PET-OMat-S (machine-learned potential) run on tetragonal ordered Sr₀.₅Ca₀.₅Mg₃ in P4/mmm, #123 finished: E_f = -0.03 eV per atom
HSE06 run on MnNi3Ga2 in P-3m1 (remark: doubtful: it includes the strain energy of another functional's geometry) finished: E_f = -0.42 eV per atom
PET-OMAD-S+D3(BJ) (machine-learned potential) run on tetragonal In₅AgSe₈ in P4̄2m, #111 finished: E_f = -0.40 eV per atom
PBEsol run on monoclinic PdPtTeSe₃ in Pc, #7 finished: E_f = -0.26 eV per atom
MACE-MPA-0 (machine-learned potential) run on tetragonal GaPd₇As₂ in I4/mmm, #139 finished: E_f = -0.43 eV per atom
r2SCAN run on KNaTlPO4 in I-4 finished: E_f = -2.14 eV per atom
GAM run on tetragonal RuCr₂V₃ in P4/mmm, #123 (remark: doubtful: it includes the strain energy of another functional's geometry) finished: E_f = -0.14 eV per atom
r2SCAN+D3(BJ) run on monoclinic VW₂Se₆ in Cm, #8 finished: E_f = -0.66 eV per atom
r2SCAN run on monoclinic V₆PdPtSi₃Ge in Pm, #6 finished: E_f = -0.41 eV per atom
N12 run on triclinic Al₂Ta₄ZrHfC₈ in P1, #1 finished: E_f = -0.45 eV per atom
HSE06 run on trigonal PbAlTi₆ in P3̄m1, #164 finished: E_f = -0.19 eV per atom
PBEsol run on HfSnS4 in P21/m (remark: doubtful: it includes the strain energy of another functional's geometry) finished: E_f = -1.07 eV per atom
PET-OMat-S (machine-learned potential) run on rhombohedral LaCa₄ in R3̄m, #166 finished: E_f = 0.03 eV per atom
LAK run on rhombohedral ordered Sc₀.₅Ga₀.₅N in R3̄m, #166 (remark: doubtful: it includes the strain energy of another functional's geometry) finished: E_f = -1.10 eV per atom
r2SCAN+D3(BJ) run on tetragonal ordered GaP₀.₂As₀.₈ in I4̄m2, #119 finished: E_f = -0.46 eV per atom
PET-OMAD-S (machine-learned potential) run on AgSi2Bi2As in Cc finished: E_f = 0.29 eV per atom